First-principles data

- MgZnIn2As2Se2 [#6]: SOGGA energy relative to the composition-weighted average of ZnInAsSe and MgInAsSe in their R3m forms 2.698 meV/atom